{"compound": "wurtzite gallium nitride", "system": "N interstitial (N_i), charge state +2, total spin 1/2, approximate point group C1", "method": "HSE", "sum of Ga atomic spin populations [electrons]": 0.08, "sum of N atomic spin populations [electrons]": 0.92}
{"compound": "isolated neutral S–Cl diatomic system", "system": "lowest electronic state found, relative to the separated-atom limit", "method": "scalar-relativistic r²SCAN", "remark": "not checked against measurements", "interaction energy at a separation of 1 Å [eV]": 74.69, "interaction energy at a separation of 1.1 Å [eV]": 45.66, "interaction energy at a separation of 1.2 Å [eV]": 26.73, "interaction energy at a separation of 1.3 Å [eV]": 14.71, "interaction energy at a separation of 1.4 Å [eV]": 7.180, "interaction energy at a separation of 1.5 Å [eV]": 2.548}
{"compound": "Ni-doped m-ZrO2 (P21/c), 3.12 cat% Ni, with 1.56% compensating O vacancies", "system": "fully relaxed Zr31NiO63 supercell, one special quasi-random structure", "method": "r²SCAN", "remark": "not checked against measurements", "total energy difference with respect to the polar Pca2_1 polymorph [meV per formula unit]": -44.8}
{"compound": "β-silicon nitride", "system": "Au-on-Si substitution (AuSi), spin magnetic moments of 0 and 1 μB in charge states -1 and -2, respectively, metastable in charge state -2", "method": "HISS", "remark": "the spin is unsure; a lower electronic state was found; such values missed their lab check", "energy released on relaxing charge state -1 from the equilibrium geometry of charge state -2 to its own [eV]": 0.92, "electron–phonon coupling strength (Huang–Rhys factor) in charge state -1, from the geometry of charge state -2": 38, "effective vibrational quantum ħΩ at charge -1 along the generalized coordinate Q between charge states -1 and -2 [meV]": 20, "energy released on relaxing charge state -2 from the equilibrium geometry of charge state -1 to its own [eV]": 0.80, "electron–phonon coupling strength (Huang–Rhys factor) in charge state -2, from the geometry of charge state -1": 35, "effective vibrational quantum ħΩ at charge -2 along the generalized coordinate Q between charge states -1 and -2 [meV]": 18}